Simulation summary

compound, symmetry, method, net magnetic moment μ [Bohr magnetons per atom]
LiNiAlGe, "I4/mmm, #139", r2SCAN, 0.0
MoNi, "Pmma, #51", r2SCAN, 0.0